Q: What does rev-vdW-DF2 give for a 6-layer stack of BN in Ab Bc Ca Ab Bc Ca stacking (site order: bottom to top, uppercase = anion) (remark: not checked against measurements)?
A: The lattice constant (fixed at the lone layer's) is 2.509 Å, the interlayer binding energy (per interface) is 21.41 meV/Å², the electrostatic potential step (vacuum above minus below) is 699.8 mV and the out-of-plane 2D polarization (positive upward) is 6.196 pC/m.

Q: What does r2SCAN on r2SCAN+rVV10 geometries give for a C atom (in C12H14Hf; bonded to 3 H and C; 2.4 Å above the adsorbate-free surface's top heavy atom) of the adsorbed product of the step O-H* + O-Hf(MeCp)2(OMe)* → (O)2Hf(MeCp)2* + MeOH (earlier: Hf(MeCp)2Me(OMe) binds at O-H and loses Me as CH4) on hydroxylated (-111) surface of monoclinic HfO2 with 2.3 terminal and 2.3 bridging OH groups per nm² (θ = 0.76 nm⁻²) (remark: the product may have lower forms)?
A: The Bader charge of C (ground state) is 0.01 e, the Bader charge of C (with the core hole, counting its charge) is -1.11 e and the adsorbate's gain of Bader electrons with the core hole (which overstates the charge transfer) is 0.10.

Task: estimate the ωB97M-V//r2SCAN+rVV10 result for Pt(MeCp)Me3 adsorbed on Si0.5Ge0.5(100)-(2×1), with one H on each dimer atom (adsorbed without dissociation, 0.82/nm²) (remark: not checked against measurements; one random arrangement of the alloy).
Answer: adsorption energy (negative if bound) -0.67 eV

Task: estimate the RPBE//rev-vdW-DF2 result for the AlF dissociation step on Al-terminated Al3Ta(110) (AlF(a) → Al(a) + F(a)) (remark: this method puts whole depositions too far uphill).
Answer: reaction energy (each species adsorbed separately) -0.07 eV